Relaxed structures from a DFT study of interstitial H near the interface of Si3N4 on GaN(1-100)

They can include metastable forms and reference structures, such as a clean host or a free molecule. Learned potentials proposed many of the starting structures, and made any amorphous part.

A periodic cell (Ga80H19N150Si50, net moment 1 μB), relaxed in HSE06:
299
Lattice="12.7344 0 0 0 10.3688 0 -0.7444 -0.0573 24.4299" pbc="T T T"
H 7.726 9.899 0
Ga 4.704 2.425 0.487
Ga 10.953 2.429 0.534
Ga 7.79 2.583 0.468
N 1.45 9.589 0.607
Ga 1.49 2.49 0.68
N 10.846 4.445 0.74
N 4.64 4.451 0.743
N 1.342 4.551 0.657
N 7.697 4.599 0.708
N 10.866 9.679 0.694
Ga 1.324 7.677 0.936
Ga 4.567 7.701 0.934
Ga 10.858 7.71 0.926
N 4.752 9.648 0.859
Ga 7.731 7.702 0.97
N 7.79 9.64 0.983
N 9.356 1.94 1.547
Ga 12.562 10.317 1.52
N 3.105 1.898 1.624
N 12.561 1.905 1.554
N 6.276 1.959 1.602
Ga 2.99 5.118 1.625
Ga 3.061 10.309 1.648
Ga 9.371 0.001 1.739
Ga 9.293 5.125 1.733
Ga 12.475 5.121 1.677
Ga 6.235 0.027 1.798
Ga 6.149 5.134 1.766
N 2.924 7.069 1.795
N 12.447 7.085 1.835
N 6.135 7.069 1.862
N 9.309 7.064 1.875
Ga 9.356 2.547 3.45
Ga 12.541 2.528 3.44
N 12.546 9.704 3.42
Ga 3.039 2.543 3.464
Ga 6.204 2.56 3.471
N 2.978 4.495 3.482
N 9.328 4.488 3.547
N 12.516 4.481 3.502
N 2.995 9.685 3.488
N 6.172 4.496 3.579
Ga 2.957 7.724 3.598
Ga 6.15 7.747 3.638
Ga 9.331 7.74 3.647
Ga 12.5 7.743 3.616
N 6.184 9.707 3.6
N 9.374 9.704 3.555
N 1.411 1.918 4.381
N 4.61 1.922 4.425
N 7.786 1.922 4.424
N 10.956 1.917 4.394
Ga 1.385 5.129 4.421
Ga 1.393 10.335 4.388
Ga 10.981 10.336 4.423
Ga 4.558 5.14 4.452
Ga 7.752 5.146 4.492
Ga 10.932 5.131 4.456
N 1.364 7.087 4.496
N 4.545 7.095 4.512
N 7.74 7.098 4.539
N 10.925 7.088 4.53
Ga 4.571 10.341 4.452
Ga 7.783 10.345 4.477
Ga 1.399 2.55 6.244
N 1.387 9.694 6.236
Ga 10.95 2.546 6.261
Ga 4.588 2.564 6.272
Ga 7.768 2.559 6.278
N 1.39 4.502 6.269
N 4.565 4.514 6.294
N 7.748 4.506 6.317
N 10.929 4.497 6.294
Ga 1.374 7.734 6.313
Ga 4.557 7.744 6.331
Ga 10.923 7.731 6.343
N 4.558 9.701 6.28
N 7.769 9.698 6.293
N 10.967 9.69 6.264
Ga 7.74 7.743 6.35
N -0.185 1.911 7.194
N 2.986 1.927 7.192
N 6.173 1.935 7.217
N 9.364 1.916 7.201
Ga -0.203 5.128 7.202
Ga 2.976 5.147 7.214
Ga 9.335 5.136 7.236
Ga 6.155 5.153 7.232
N -0.213 7.084 7.226
N 2.962 7.102 7.23
Ga -0.182 10.326 7.192
Ga 2.963 10.341 7.182
Ga 6.164 10.349 7.171
Ga 9.37 10.331 7.177
N 6.144 7.108 7.252
N 9.327 7.089 7.251
Ga 2.991 2.579 9.038
N -0.203 4.482 9.039
Ga -0.234 7.721 9.047
Ga 2.961 7.751 9.05
N -0.174 9.677 9.03
N 2.968 9.707 9.015
N 6.161 9.721 8.982
N 9.356 9.677 8.988
Ga -0.183 2.53 9.054
Ga 9.357 2.548 9.054
Ga 6.174 2.588 9.071
N 2.991 4.527 9.06
N 6.155 4.531 9.071
N 9.306 4.496 9.073
Ga 9.297 7.722 9.08
Ga 6.143 7.765 9.08
Ga 4.575 0.03 9.872
Ga 7.767 -0.02 9.874
N 10.901 7.045 9.944
N 1.359 7.09 9.95
Ga 10.944 10.286 9.914
N 1.427 1.905 9.996
N 7.772 1.943 10
N 10.957 1.872 9.976
N 4.563 1.989 10.011
Ga 1.385 5.129 9.965
Ga 10.92 5.092 9.955
Ga 4.584 5.172 10.017
Ga 7.72 5.152 10.047
N 4.543 7.125 9.985
N 7.705 7.104 10.04
Ga 1.405 10.32 9.994
N 7.765 9.684 11.64
N 4.618 9.779 11.644
N 10.951 9.586 11.696
Ga 1.463 2.524 11.838
Ga 10.977 2.458 11.83
N 10.902 4.399 11.757
N 1.408 4.468 11.788
Ga 10.836 7.644 11.763
Ga 1.299 7.736 11.752
Ga 4.489 7.823 11.782
Ga 7.803 2.595 11.861
Ga 4.572 2.671 11.873
N 7.662 4.548 11.909
N 4.613 4.617 11.884
Ga 7.657 7.762 11.895
N 1.436 9.693 11.857
Ga 6.231 0.047 12.54
N 6.178 1.968 12.647
N -0.298 6.963 12.632
Ga 9.362 10.146 12.625
Ga -0.234 4.964 12.704
N 2.857 7.102 12.701
N 9.385 1.736 12.794
N -0.094 1.854 12.753
Ga 9.334 4.96 12.79
Ga 2.947 5.169 12.76
N 9.274 6.944 12.764
Ga -0.224 10.248 12.751
Ga 3.141 10.335 12.765
N 6.005 7.373 12.931
N 3.039 1.931 12.98
Ga 6.122 5.301 13.04
H 6.17 2.141 13.652
N 3.842 9.165 14.137
H 11.973 9.887 14.145
Si 2.67 7.982 14.224
N 8.959 9.2 14.21
N -0.331 4.05 14.344
Si -0.299 7.425 14.296
Si 5.455 8.556 14.344
N 9.291 3.881 14.373
N 3.17 4.354 14.412
Si 9.277 7.544 14.439
N 6.37 9.973 14.367
Si 9.579 2.193 14.514
Si -0.111 2.392 14.454
Si 2.913 2.672 14.645
N 1.057 8.45 14.612
N 6.016 5.005 14.989
N 10.88 7.517 14.957
N 11.166 1.782 15.124
Si 7.872 10.042 15.187
N 1.398 2.161 15.385
N 0.278 6.294 15.422
H 11.174 0.86 15.541
Si 4.473 4.435 15.524
N 8.417 6.326 15.477
N 8.577 1.23 15.63
N 2.869 7.144 15.682
N 5.571 7.581 15.741
N 4.269 2.668 15.808
Si -0.389 4.835 15.837
Si 9.161 4.686 15.852
H 10.938 7.299 15.943
Si 6.758 6.317 16.022
Si 1.27 7.449 16.092
H 7.309 3.524 16.45
N 10.755 4.865 16.514
N 7.679 9.054 16.55
Si 4.192 7.126 16.677
H 6.706 8.794 16.673
N 2.203 0.116 16.879
N 8.232 3.562 16.879
N 4.259 5.385 16.985
Si 1.602 1.759 17.119
H 1.554 4.854 17.1
N 0.613 4.495 17.21
Si 8.623 1.883 17.297
Si 4.41 2.258 17.472
N 0.786 8.024 17.571
H 9.875 9.79 17.622
Si 1.017 9.728 17.847
N 6.618 6.267 17.865
N 12.021 9.94 17.939
N 4.76 0.618 18.023
N 3.83 8.125 18.049
Si 8.494 9.475 17.966
N 2.826 2.536 18.123
Si 10.836 5.345 18.126
Si 3.409 9.864 18.081
N 0.208 1.987 18.241
Si 5.382 5.113 18.236
N 7.702 0.677 18.317
N 10.07 2.11 18.282
N 5.587 3.308 18.266
N 10.895 7.036 18.325
Si 12.076 8.213 18.481
Si 11.471 1.04 18.695
Si 0.319 3.679 18.675
H 2.376 6.173 18.877
Si 6.169 0.297 19.044
N 9.313 5.135 18.979
N 8.425 8.076 18.966
N 11.546 4.207 19.229
N 2.072 9.88 19.218
Si 6.814 7.506 19.287
Si 9.934 3.517 19.41
Si 9.51 6.849 19.391
Si 3.434 7.046 19.391
N 6.012 9.02 19.434
N 4.836 5.952 19.682
Si 2.736 2.923 19.828
Si 5.733 2.819 19.948
N 1.499 4.157 19.87
H 7.497 4.332 19.891
N -0.136 8.39 20.084
H 5.333 8.955 20.188
N 11.047 0.473 20.361
N 5.926 1.209 20.52
N 4.25 3.395 20.513
Si 1.495 8.969 20.519
N 6.949 3.84 20.597
N 2.827 7.892 20.777
N 9.449 2.837 20.945
H 12.094 3.307 20.915
N 2.131 1.81 20.956
N 9.964 6.888 21.007
N 6.899 7.229 21.019
Si 4.738 4.933 21.11
H 10.676 6.182 21.199
Si 11.883 9.524 21.17
H 2.792 1.127 21.293
Si 1.695 5.059 21.325
H 7.127 6.285 21.295
Si 10.612 1.708 21.561
N -0.628 2.532 21.571
N 3.273 5.489 21.738
N 0.705 9.836 21.8
Si 8.007 3.236 21.885
Si 0.957 2.223 22.106
Si 5.874 1.008 22.317
N 1.071 6.38 22.285
Si 2.687 7.279 22.417
Si 9.792 7.824 22.389
H 11.586 3.857 22.493
Si 6.947 8.263 22.456
N 10.989 9.057 22.525
N 1.272 3.897 22.587
N 5.491 4.85 22.692
N 8.528 9.023 22.667
N 5.754 9.581 22.671
N 7.114 2.1 22.913
N 8.418 4.609 22.861
N 11.46 4.81 22.857
H 2.191 3.886 23.121
N 2.717 9.124 23.086
N 10.149 1.313 23.198
N 4.436 1.231 23.332
Si 0.303 5.252 23.426
Si 1.273 10.046 23.38
Si 9.848 10.011 23.393
Si 3.941 5.116 23.504
Si 6.932 5.322 23.527
Si 4.185 9.892 23.532
N 1.082 1.38 23.56
Si 9.944 5.142 23.57
N 3.644 6.789 23.745
N 9.925 6.806 23.724
N 6.884 7.022 23.653
H 0.023 6.756 24.11

A periodic cell (Ga160H37N300Si100, charge +1), relaxed in HSE06:
597
Lattice="12.7344 10.3688 0 -12.7344 10.3688 0 -0.7444 -0.0573 24.4299" pbc="T T T"
Ga -1.794 2.439 0.533
N 4.558 4.468 0.525
Ga -8.051 12.788 0.453
Ga -1.794 12.807 0.53
Ga 4.686 12.788 0.456
Ga -4.946 12.965 0.457
Ga 7.786 12.961 0.455
N 4.56 14.837 0.53
N -11.311 9.606 0.607
N 1.427 9.602 0.612
Ga 1.466 2.519 0.683
N -1.9 4.456 0.747
N -5.04 4.608 0.698
N 1.302 4.561 0.689
N -1.89 9.69 0.691
N 10.845 9.691 0.691
Ga 1.466 12.895 0.663
N 1.293 14.944 0.699
N -5.041 14.978 0.702
N -8.003 9.695 0.84
N -1.906 14.825 0.752
Ga -8.179 7.75 0.934
Ga -1.896 7.724 0.929
Ga 1.281 7.685 0.917
Ga 4.555 7.752 0.935
N 4.736 9.691 0.854
Ga 1.278 18.05 0.913
Ga -1.899 18.092 0.933
Ga -5.018 7.71 0.965
Ga 7.715 7.714 0.967
N -4.964 9.649 0.979
N 7.769 9.652 0.98
Ga -0.193 10.333 1.521
Ga 12.538 10.328 1.526
N -3.398 12.317 1.542
N 9.34 12.317 1.541
N -0.191 1.915 1.556
Ga 2.957 5.132 1.581
Ga -9.703 10.333 1.638
Ga 3.032 10.339 1.638
N -9.638 12.293 1.597
N -0.192 12.287 1.555
N 3.095 12.298 1.599
N -6.484 12.353 1.566
N 6.256 12.359 1.58
Ga 2.954 15.502 1.581
Ga -3.453 5.136 1.739
Ga -0.287 5.141 1.693
Ga 6.107 5.129 1.689
Ga -3.379 10.378 1.737
Ga 9.354 10.379 1.737
Ga -3.453 15.506 1.744
Ga -0.291 15.511 1.697
Ga 6.107 15.496 1.688
N -6.63 7.064 1.838
N -0.316 7.099 1.845
N 2.915 7.082 1.752
N 6.104 7.063 1.838
Ga -6.514 10.416 1.789
Ga 6.222 10.422 1.796
N -0.319 17.471 1.848
N 2.915 17.456 1.752
N -3.448 7.074 1.875
N -3.451 17.445 1.879
Ga -0.213 2.538 3.441
N 2.971 4.51 3.439
N -0.207 9.717 3.42
Ga -3.395 12.923 3.447
Ga -0.213 12.908 3.437
Ga 3.023 12.927 3.448
Ga 9.339 12.924 3.447
N 2.971 14.882 3.441
N -0.207 20.085 3.422
Ga 3.023 2.557 3.45
N -3.427 4.495 3.545
N -0.24 4.49 3.509
N -9.757 9.697 3.469
N 2.978 9.697 3.471
Ga -6.554 12.936 3.453
Ga 6.182 12.939 3.458
N -6.606 14.875 3.508
N -3.428 14.863 3.549
N -0.243 14.86 3.514
N 6.129 14.878 3.51
Ga -6.604 7.748 3.622
Ga -3.421 7.749 3.647
Ga 2.939 7.734 3.572
Ga 6.13 7.75 3.623
Ga -0.255 7.758 3.62
N -6.569 9.713 3.581
N -3.378 9.713 3.552
N 6.167 9.713 3.586
N 9.357 9.714 3.552
Ga -0.256 18.125 3.622
Ga 2.938 18.1 3.572
Ga 9.312 7.75 3.65
N -1.797 1.925 4.391
N 1.401 1.929 4.368
Ga 1.372 5.138 4.406
Ga 4.537 5.152 4.432
Ga -11.357 10.344 4.383
Ga -8.182 10.346 4.442
Ga -1.771 10.345 4.424
Ga 1.377 10.346 4.382
Ga 4.553 10.348 4.443
Ga 10.962 10.344 4.425
N -8.142 12.297 4.407
N -4.975 12.3 4.407
N -1.798 12.294 4.391
N 1.4 12.3 4.368
N 4.592 12.299 4.41
N 7.762 12.301 4.411
Ga 1.371 15.506 4.407
Ga 4.536 15.521 4.433
Ga -1.823 5.14 4.461
Ga -5.016 5.152 4.463
N -8.21 7.107 4.494
N -5.02 7.103 4.527
N -1.83 7.096 4.531
N 1.354 7.096 4.48
N 4.524 7.106 4.493
N 7.713 7.103 4.528
Ga -4.972 10.351 4.47
Ga 7.763 10.352 4.473
Ga -5.017 15.52 4.464
Ga -1.824 15.509 4.464
N -1.831 17.465 4.534
N 1.354 17.466 4.481
Ga 1.387 2.557 6.237
N -11.358 9.7 6.227
N 1.376 9.7 6.227
Ga 1.387 12.926 6.237
Ga -1.799 2.552 6.26
N -5.01 4.513 6.292
N -1.821 4.502 6.294
N 1.381 4.51 6.253
N 4.552 4.519 6.271
Ga -5.012 7.747 6.343
Ga -1.826 7.737 6.344
Ga 1.364 7.74 6.304
Ga 7.722 7.747 6.344
Ga -8.193 7.75 6.32
Ga 4.541 7.751 6.32
N -8.189 9.707 6.268
N -4.982 9.702 6.283
N -1.782 9.696 6.262
N 4.545 9.707 6.269
N 7.753 9.702 6.285
N 10.953 9.696 6.263
Ga -8.161 12.937 6.262
Ga -4.985 12.933 6.269
Ga -1.799 12.92 6.259
Ga 4.573 12.938 6.263
Ga 7.75 12.934 6.271
N -5.011 14.88 6.292
N -1.822 14.87 6.297
N 1.381 14.879 6.255
N 4.553 14.889 6.272
Ga -1.827 18.105 6.346
Ga 1.364 18.108 6.305
N -0.196 1.916 7.186
Ga -3.421 5.139 7.226
Ga -0.214 5.133 7.196
Ga 2.965 5.152 7.204
N -6.607 7.113 7.245
N -3.426 7.093 7.246
N -0.223 7.089 7.219
N 2.95 7.107 7.222
N 6.126 7.112 7.244
Ga -12.928 10.33 7.189
Ga -9.783 10.345 7.177
Ga -3.38 10.335 7.173
Ga -0.193 10.33 7.189
Ga 2.95 10.346 7.177
Ga 9.354 10.335 7.174
Ga -6.585 10.352 7.166
Ga 6.149 10.353 7.166
N -9.76 12.301 7.183
N -6.577 12.308 7.207
N -3.389 12.29 7.192
N -0.197 12.285 7.187
N 2.974 12.302 7.185
N 6.157 12.308 7.208
N 9.347 12.29 7.193
Ga -6.597 15.526 7.223
Ga -3.421 15.507 7.227
Ga -0.214 15.501 7.197
Ga 2.965 15.521 7.206
Ga 6.138 15.526 7.223
N -3.427 17.461 7.247
N -0.223 17.458 7.221
N 2.951 17.476 7.223
Ga -0.191 2.533 9.048
Ga -3.388 2.55 9.049
N -0.209 4.484 9.032
Ga -0.241 7.723 9.044
Ga -9.782 7.753 9.047
Ga 2.952 7.754 9.046
N -9.774 9.71 9.009
N -6.583 9.723 8.976
N -3.389 9.679 8.983
N -0.181 9.68 9.024
N 2.96 9.71 9.009
N 6.151 9.723 8.976
N 9.345 9.678 8.984
Ga -9.752 12.95 9.033
Ga -3.388 12.919 9.049
Ga -0.191 12.901 9.049
Ga 2.982 12.95 9.034
N -0.209 14.853 9.033
Ga -0.241 18.091 9.045
N -0.181 20.048 9.024
N -3.44 4.499 9.064
N 2.983 4.53 9.051
Ga -3.448 7.723 9.078
Ga -6.602 7.767 9.076
Ga 6.132 7.767 9.076
Ga -6.571 12.959 9.065
Ga 6.162 12.959 9.066
N -6.59 14.902 9.061
N -3.44 14.867 9.065
N 2.984 14.899 9.052
N 6.145 14.903 9.062
Ga -3.448 18.092 9.079
Ga -1.823 5.093 9.948
N -1.842 7.046 9.941
N 1.352 7.091 9.948
Ga -4.978 10.349 9.872
Ga -1.798 10.287 9.909
Ga 7.756 10.349 9.871
Ga 10.936 10.287 9.908
Ga -8.168 10.398 9.871
Ga 4.566 10.4 9.87
Ga -1.822 15.461 9.95
N -1.842 17.415 9.943
N 1.352 17.461 9.95
N -1.786 1.874 9.968
N 1.419 1.906 9.991
Ga 1.378 5.131 9.961
Ga -5.025 5.153 10.043
Ga 4.575 5.174 10.014
N -8.201 7.126 9.985
N -5.04 7.105 10.039
N 4.533 7.126 9.983
N 7.694 7.105 10.038
Ga -11.336 10.32 9.991
Ga 1.398 10.321 9.992
N -1.786 12.244 9.97
N -4.973 12.312 9.995
N 1.419 12.276 9.994
N 7.762 12.313 9.995
N -8.18 12.358 10.007
N 4.554 12.36 10.008
Ga -5.025 15.522 10.042
Ga 1.378 15.499 9.963
Ga 4.576 15.542 10.015
N -4.975 9.684 11.639
N 7.759 9.684 11.638
N -8.12 9.778 11.644
N 4.613 9.778 11.643
N -1.786 9.586 11.691
N 10.947 9.586 11.69
Ga -1.762 2.457 11.824
Ga 1.459 2.523 11.834
N -1.834 4.399 11.753
N 1.406 4.466 11.785
Ga -1.9 7.643 11.764
Ga 1.296 7.734 11.753
Ga -8.249 7.822 11.785
Ga 4.485 7.822 11.783
Ga -1.759 12.827 11.826
Ga 1.459 12.893 11.837
N -1.832 14.77 11.755
N 1.406 14.838 11.787
Ga -1.899 18.011 11.765
Ga 1.297 18.102 11.754
N -5.077 4.547 11.907
N 4.609 4.616 11.882
Ga -5.082 7.762 11.896
Ga 7.652 7.762 11.894
N -11.301 9.691 11.855
N 1.433 9.692 11.856
Ga -8.167 13.038 11.87
Ga -4.936 12.963 11.857
Ga 4.566 13.039 11.873
Ga 7.796 12.963 11.857
N -5.076 14.916 11.906
N 4.609 14.987 11.883
Ga -6.507 10.414 12.543
Ga 6.225 10.414 12.541
N -0.3 6.959 12.637
Ga -3.374 10.146 12.619
Ga 9.358 10.146 12.618
N -6.56 12.335 12.645
N 6.173 12.335 12.646
N -0.299 17.334 12.643
Ga -0.236 4.961 12.705
N 2.855 7.099 12.705
Ga -12.964 10.245 12.744
Ga -0.228 10.248 12.749
Ga -0.235 15.333 12.709
N 2.854 17.471 12.71
N -0.096 1.851 12.751
Ga -3.403 4.959 12.786
Ga 2.944 5.165 12.761
N -3.465 6.942 12.766
Ga -9.597 10.332 12.764
Ga 3.137 10.334 12.766
N -3.352 12.106 12.789
N 9.382 12.106 12.789
N -0.096 12.224 12.755
Ga -3.403 15.328 12.787
Ga 2.944 15.536 12.763
N -3.465 17.312 12.766
N -6.734 7.372 12.938
N 6.001 7.37 12.934
Ga -6.615 5.301 13.042
Ga 6.121 5.301 13.037
N -9.701 12.297 12.982
N 3.034 12.299 12.983
H -6.567 12.511 13.649
H 6.166 12.51 13.651
N -8.891 9.168 14.143
N 3.845 9.163 14.138
H -0.764 9.878 14.142
H -0.762 20.245 14.139
Si -10.062 7.983 14.232
Si 2.673 7.979 14.227
N -3.769 9.199 14.205
N 8.965 9.201 14.205
Si -0.297 7.418 14.302
Si 5.457 8.553 14.349
Si -0.298 17.795 14.309
N -3.433 3.884 14.371
N -0.309 4.046 14.35
N 3.169 4.348 14.416
Si -3.457 7.542 14.441
Si -7.278 8.556 14.352
N -6.361 9.971 14.371
N 6.373 9.969 14.368
N -3.435 14.253 14.37
N -0.304 14.423 14.356
N 3.17 14.721 14.417
Si -3.458 17.913 14.441
Si -3.153 2.195 14.506
Si -0.109 2.385 14.452
Si -3.151 12.564 14.506
Si -0.105 12.76 14.459
N 1.059 8.445 14.615
Si -9.823 13.034 14.644
N 1.059 18.822 14.627
Si 2.91 13.038 14.651
N -1.854 7.505 14.961
N -6.718 15.37 14.991
N 6.016 15.374 14.995
N -1.856 17.88 14.966
N -1.567 1.778 15.122
N -1.566 12.152 15.121
Si -4.854 10.042 15.183
Si 7.878 10.042 15.182
N 1.399 2.146 15.397
N 0.285 6.29 15.436
N 1.4 12.524 15.399
N 0.278 16.671 15.448
Si 4.475 4.431 15.524
N -4.314 6.322 15.492
H -1.559 11.23 15.537
H 11.17 11.216 15.519
Si 4.474 14.799 15.529
N -4.314 16.691 15.488
N -4.149 11.6 15.625
N 8.585 11.6 15.625
N 2.877 7.151 15.693
N 2.877 17.525 15.698
Si -0.368 4.826 15.847
N -7.158 7.585 15.759
N 5.577 7.579 15.752
N -8.467 13.028 15.809
N 4.266 13.033 15.814
Si -3.56 4.685 15.853
H -1.798 7.283 15.947
Si -3.558 15.054 15.852
Si -0.365 15.199 15.855
H -1.804 17.633 15.946
Si -5.977 6.311 16.032
Si 6.76 6.311 16.028
Si 1.275 7.453 16.097
Si 1.277 17.826 16.104
H -5.406 13.885 16.438
N -1.962 4.854 16.517
N -5.037 9.049 16.545
N 7.693 9.048 16.544
H 7.321 13.898 16.477
N -1.964 15.222 16.516
Si -8.537 7.125 16.694
Si 4.198 7.124 16.691
H -6.009 8.784 16.671
H 6.72 8.792 16.674
N -4.481 3.562 16.885
N -10.517 10.493 16.933
N 2.22 10.487 16.906
N -4.488 13.93 16.878
N 4.265 5.378 16.988
N 4.265 15.752 16.991
Si 1.604 1.769 17.131
H 1.575 4.853 17.106
Si 1.611 12.133 17.14
H 1.568 15.242 17.129
N 0.641 4.477 17.224
N 0.631 14.874 17.243
Si -4.085 12.255 17.289
Si 8.645 12.253 17.288
Si -8.306 12.613 17.464
Si 4.413 12.619 17.476
N 0.79 8.029 17.572
H -2.832 9.789 17.602
H 9.903 9.788 17.59
N 0.808 18.404 17.592
N -6.128 6.267 17.897
N 6.611 6.268 17.894
Si 8.525 9.474 17.947
Si -11.71 9.733 17.876
Si 1.032 9.728 17.862
N -0.697 9.952 17.947
Si -4.211 9.474 17.951
N -7.966 10.98 18.039
N 4.775 10.981 18.035
N -0.697 20.317 17.956
Si -1.883 5.35 18.122
N -8.908 8.112 18.086
N 3.844 8.11 18.078
Si -9.308 9.849 18.113
Si 3.424 9.854 18.103
N -9.891 12.902 18.135
N 2.838 12.898 18.145
Si -1.875 15.704 18.125
Si 5.376 5.105 18.247
N -7.129 13.667 18.249
N 5.615 13.667 18.242
N 0.246 1.99 18.31
N -2.638 2.118 18.279
N -1.835 7.041 18.311
N -5.008 11.044 18.3
N 7.733 11.043 18.301
N 0.231 12.369 18.274
N -2.643 12.484 18.281
Si 5.373 15.465 18.251
N -1.828 17.399 18.308
Si -0.658 8.22 18.469
Si -0.656 18.576 18.471
Si -1.256 1.046 18.711
Si 0.352 3.704 18.718
Si -1.24 11.421 18.71
Si 0.361 14.067 18.729
H 2.339 6.201 18.848
H 2.342 16.547 18.842
N -3.405 5.137 18.977
N -4.282 8.083 18.966
N 8.463 8.081 18.959
Si -6.529 10.651 19.024
Si 6.204 10.654 19.025
N -3.405 15.502 18.977
N -1.166 4.228 19.241
N 2.087 9.85 19.243
N -1.169 14.584 19.245
Si -5.884 7.515 19.273
Si 6.86 7.52 19.271
N -10.66 9.88 19.284
Si -2.781 3.525 19.407
Si -3.205 6.848 19.392
Si 3.42 7.012 19.404
N -6.704 9.014 19.399
N 6.041 9.014 19.404
Si -2.782 13.886 19.411
Si -3.2 17.209 19.388
Si 3.42 17.357 19.403
N 4.762 5.86 19.703
N 4.769 16.229 19.709
Si 2.796 2.996 19.794
N 1.567 4.194 19.91
H -5.231 4.356 19.894
Si -6.947 13.147 19.91
Si 5.787 13.147 19.909
Si 2.749 13.261 19.863
N 1.561 14.545 19.92
H -5.242 14.727 19.9
N -0.153 8.371 20.079
H -7.389 8.941 20.145
H 5.351 8.941 20.145
N -0.16 18.724 20.087
N -1.691 10.833 20.364
N 11.025 10.813 20.358
Si -11.27 8.881 20.527
Si 1.476 8.929 20.518
H -10.841 11.306 20.478
N -6.736 11.553 20.507
N 6.012 11.552 20.509
N 4.304 13.648 20.506
N -8.432 13.657 20.523
N -5.798 14.226 20.596
N 6.956 14.211 20.587
N -9.928 7.81 20.804
N 2.809 7.826 20.81
N -3.281 2.836 20.933
H -0.668 3.363 20.95
N -3.302 13.197 20.931
N -2.768 6.889 21.011
N -5.863 7.237 21.002
N 6.881 7.233 21
N -10.551 12.151 20.998
N 2.101 12.188 21.003
H -0.676 13.722 20.955
N -2.764 17.258 21.009
Si 4.804 4.833 21.119
Si 4.772 15.177 21.114
H -2.059 6.184 21.215
Si -0.867 9.511 21.167
H -2.065 16.542 21.221
Si -0.876 19.872 21.165
H -5.777 6.277 21.292
H 7.07 6.284 21.286
H 2.751 11.509 21.372
Si -2.131 1.697 21.545
N -0.624 2.503 21.486
Si 1.756 5.011 21.464
Si 1.742 15.345 21.469
H -9.749 11.879 21.59
Si -2.127 12.078 21.558
N -0.651 12.909 21.56
N -12.043 9.818 21.781
N 0.689 9.774 21.811
N 3.358 5.228 21.875
Si -4.722 13.605 21.883
Si 8.018 13.605 21.879
N 3.344 15.608 21.881
Si 0.903 2.333 22.187
Si 0.944 12.69 22.153
Si -6.855 11.379 22.295
Si 5.887 11.384 22.298
N 1.163 6.388 22.371
Si -2.959 7.828 22.389
Si -5.799 8.268 22.445
Si 6.94 8.273 22.442
N 1.152 16.755 22.361
Si -2.955 18.193 22.391
H -1.181 3.903 22.466
Si 2.625 7.461 22.504
N -1.767 9.062 22.527
H -1.172 14.277 22.473
Si 2.627 17.783 22.497
N -1.75 19.42 22.537
N 1.227 3.912 22.635
N 8.52 9.035 22.645
N -4.227 9.032 22.652
N -6.999 9.597 22.673
N 5.745 9.592 22.669
N 1.211 14.285 22.666
N -7.155 15.227 22.694
N 5.577 15.22 22.683
N -4.286 4.603 22.856
N -1.277 4.837 22.86
N -5.636 12.477 22.908
N 7.119 12.475 22.907
N -4.291 14.972 22.859
N -1.286 15.219 22.865
N -10.061 9.166 23.089
N 2.689 9.187 23.101
N -2.612 11.691 23.195
N 10.151 11.687 23.188
N -8.357 11.629 23.251
N 4.433 11.625 23.305
Si 0.333 5.197 23.436
Si 4.074 5.301 23.438
Si -2.906 10.021 23.388
Si 9.838 10.018 23.388
Si -11.527 10.063 23.379
Si 1.213 10.079 23.384
Si 0.325 15.561 23.434
Si 4.076 15.661 23.439
Si -5.741 5.333 23.524
Si -8.567 9.915 23.517
Si 4.187 9.925 23.533
Si -5.739 15.708 23.53
N 1.024 1.384 23.56
Si -2.783 5.155 23.579
N -5.842 7.029 23.646
N 6.897 7.036 23.646
N 1.013 11.755 23.562
Si -2.784 15.525 23.584
N -2.836 6.817 23.73
N -8.983 6.926 23.684
N 3.742 6.93 23.683
N -2.849 17.187 23.735
H -0.003 6.772 24.105
H 0.003 17.178 24.086
H -5.762 9.848 24.425
H 6.965 9.851 24.425
